Compound  Space group  Method  Remark  Mean bond length between the Mn site and its 6 nearest neighbours [angstrom]
MgMn2O3  C2/m, no. 12  DFT (PBEsol)  -  2.183
MgMn5SSe5  Cm, no. 8  hybrid DFT (HSE06)  not the ground state  2.722